Calculations on rhombohedral C4HB3N3 (R-3m) with r²SCAN+rVV10 yield a mass density of 2.48 g cm⁻³, a decomposition energy (negative if stable) of 28 meV/atom and an atomisation energy per atom of 6.81 eV/atom.

With r2SCAN, we obtain for tetragonal MgBeSi2N4 (I-4) a mass density of 3.19 g cm⁻³, a decomposition energy (negative if stable) of 92 meV/atom and an atomisation energy per atom of 5.54 eV/atom.

With r²SCAN+U, we obtain for triclinic CaCo3V4O12 (P1) a mass density of 5.11 g cm⁻³ and a decomposition energy (negative if stable) of 57 meV/atom.

Calculations on Li2Cu8Mg2As4S13 (I222) with r2SCAN yield a mass density of 3.83 g cm⁻³, a decomposition energy (negative if stable) of 43 meV/atom and an atomisation energy per atom of 3.60 eV/atom.

Calculations on orthorhombic BaCuP (Pnma) with r2SCAN yield a mass density of 4.31 g cm⁻³, a decomposition energy (negative if stable) of 73 meV/atom and an atomisation energy per atom of 3.92 eV/atom.

With r²SCAN+rVV10, we obtain for anti-CdCl2-type diyttrium carbide a mass density of 4.58 g cm⁻³, a decomposition energy (negative if stable) of -66 meV/atom, an atomisation energy per atom of 5.89 eV/atom and a DOS(E_F) of 0.41 per eV per atom.

Calculations on monoclinic CsCuSiS3 (C2/m) with PBEsol yield a mass density of 3.25 g cm⁻³ and a decomposition energy (negative if stable) of 47 meV/atom.

With r2SCAN, we obtain for CaCuGa (Pnma) a mass density of 4.97 g cm⁻³, a decomposition energy (negative if stable) of 0 meV/atom, an atomisation energy per atom of 3.32 eV/atom and a DOS(E_F) of 0.41 per eV per atom.

Calculations on hexagonal KPt3In (P63/mmc) with r2SCAN yield a mass density of 8.36 g cm⁻³, an atomisation energy per atom of 4.24 eV/atom and a DOS(E_F) of 0.683 per eV per atom.

With r2SCAN, we obtain for orthorhombic BaCd4Al12Te3Se6S12 (Fmm2) a mass density of 3.60 g cm⁻³, a decomposition energy (negative if stable) of 48 meV/atom and an atomisation energy per atom of 3.88 eV/atom.

In experiments on AgNO3 (Pbca), the density is 4.352 g/cm³ (orthorhombic, 293 K). With r²SCAN+rVV10, we obtain for orthorhombic silver nitrate (Pbca) a mass density of 4.62 g cm⁻³, a decomposition energy (negative if stable) of -66 meV/atom and an atomisation energy per atom of 3.64 eV/atom.

Calculations on monoclinic TiWSbAs3 (C2/m) with r2SCAN yield a mass density of 8.57 g cm⁻³, a decomposition energy (negative if stable) of 106 meV/atom, an atomisation energy per atom of 4.26 eV/atom and a DOS(E_F) of 0.08 per eV per atom.

Calculations on rhombohedral Ba2Ta15O32 (R-3) with r²SCANh yield a mass density of 9.34 g cm⁻³.

With r2SCAN, we obtain for orthorhombic NaPtRhO4 (Pnma) a mass density of 8.50 g cm⁻³ and an atomisation energy per atom of 4.43 eV/atom.

With r²SCAN+rVV10, we obtain for tetragonal Sc2W7 (I4/mmm) (no spin) a mass density of 15.10 g cm⁻³, an atomisation energy per atom of 7.23 eV/atom and a DOS(E_F) of 0.924 per eV per atom.

Calculations on monoclinic LiAlGeSiN4 (Pc) with r2SCAN yield a mass density of 3.86 g cm⁻³ and an atomisation energy per atom of 5.18 eV/atom.